First-principles data

brookite TiO2(100) (Pbca, free-standing slab, 3 cation layers), Miller indices referred to a 9.2 × 5.4 × 5.1 Å cell, clean surface | r2SCAN+rVV10 (remark: not checked against measurements) | effective coordination number in cation layer 1 (counted from the face with the higher vacuum level) 4.4 | effective coordination number in cation layer 2 (counted from the face with the higher vacuum level) 5.9 | effective coordination number in cation layer 3 (counted from the face with the higher vacuum level) 4.3
unsupported (011) nanosheet comprising 10 cationic layers of orthorhombic Pca21-HfO2, bare slab, polar direction along c | r2SCAN+rVV10 (remark: not checked against measurements; it may have no barrier to the lower form; only metastable) | effective coordination number in cation layer 1 (counted from the polarization's positive face) 5.3 | effective coordination number in cation layer 2 (counted from the polarization's positive face) 6.7 | effective coordination number in cation layer 3 (counted from the polarization's positive face) 6.2 | effective coordination number in cation layer 4 (counted from the polarization's positive face) 6.5 | effective coordination number in cation layer 5 (counted from the polarization's positive face) 6.4 | effective coordination number in cation layer 6 (counted from the polarization's positive face) 6.6
unsupported (011) nanosheet comprising 8 cationic layers of m-ZrO2 (P21/c), pristine surfaces, ε_biaxial = +1.5% | r2SCAN+rVV10 (remark: not checked against measurements) | effective coordination number in cation layer 1 (counted from the surface, mean of both faces) 5.1 | effective coordination number in cation layer 2 (counted from the surface, mean of both faces) 6.4 | effective coordination number in cation layer 3 (counted from the surface, mean of both faces) 6.7 | effective coordination number in cation layer 4 (counted from the surface, mean of both faces) 6.7
a free-standing (101) film of 8 cation layers cut from polar orthorhombic (Pca21) Hf0.5Zr0.5O2, polar axis c, Hf and Zr in alternate planes, with 1 H2O taken up on each face and 1 × (H⁺ taken off on the positive face and H⁺ added on the negative face) per 37 Å² cell | r2SCAN+rVV10 (remark: not checked against measurements) | effective coordination number in cation layer 1 (counted from the polarization's positive face) 5.2 | effective coordination number in cation layer 2 (counted from the polarization's positive face) 6.7 | effective coordination number in cation layer 3 (counted from the polarization's positive face) 6.8 | effective coordination number in cation layer 4 (counted from the polarization's positive face) 6.7 | effective coordination number in cation layer 5 (counted from the polarization's positive face) 6.8 | effective coordination number in cation layer 6 (counted from the polarization's positive face) 6.8
a free-standing (-201) film of 6 cation layers cut from β (C2/m) Ga2O3, indexed on a 12.2 × 3.0 × 5.8 Å cell, 2×1 cell, with 4 H2O taken up on each face per 45 Å² cell | r2SCAN+rVV10 (remark: not checked against measurements) | effective coordination number in cation layer 1 (counted from the surface, mean of both faces) 4.9 | effective coordination number in cation layer 2 (counted from the surface, mean of both faces) 4.9 | effective coordination number in cation layer 3 (counted from the surface, mean of both faces) 4.9
c-CeO2(100) (fluorite, Fm-3m, free-standing slab, 6 cation layers), 4 H2O adsorbed on each surface per 29 Å² cell | r2SCAN+rVV10 (remark: not checked against measurements) | effective coordination number in cation layer 1 (counted from the surface, mean of both faces) 8.0 | effective coordination number in cation layer 2 (counted from the surface, mean of both faces) 7.9 | effective coordination number in cation layer 3 (counted from the surface, mean of both faces) 8.0
free-standing (11-20)-cut membrane of corundum-structured Al2O3 (R-3c) comprising 6 cationic layers, indexed with a = 4.8 Å, b = 4.8 Å, c = 13.0 Å, clean slab biaxially strained by -2% | r2SCAN+rVV10 (remark: not checked against measurements) | effective coordination number in cation layer 1 (counted from the surface, mean of both faces) 4.2 | effective coordination number in cation layer 2 (counted from the surface, mean of both faces) 5.5 | effective coordination number in cation layer 3 (counted from the surface, mean of both faces) 5.8
a free-standing (100) film of 4 cation layers cut from body-centred tetragonal (P42/mnm) AlN, indexed on a 5.3 × 5.3 × 3.1 Å cell, bare | r2SCAN+rVV10 (remark: not checked against measurements) | effective coordination number in cation layer 1 (counted from the surface, mean of both faces) 3.4 | effective coordination number in cation layer 2 (counted from the surface, mean of both faces) 3.9